First-principles data

Q: What does r²SCAN give for FeCr2S4 (C2/m) (-2.4% biaxial strain in the (001) plane, other dimensions held)?
A: The density of states within about 0.2 eV of the Fermi level is 0.523 states/eV per atom, the energy relative to the unstrained cell is 15.32 meV/atom and the mean in-plane stress, positive in tension is -8.093 GPa.

Q: What does HSE06 give for ordered AlAs$_{0.4}$P$_{0.6}$ (R3m, No. 160) (+0.75% (0001) biaxial strain)?
A: The computed smallest direct gap is 2.937 eV, the energy relative to the unstrained cell is 1.401 meV/atom and the mean in-plane stress, positive in tension is 1.380 GPa.